Computed values

We ran r2SCAN+U on Mn2FeO6 (P1) and found that its density is 5.15 g/cm³.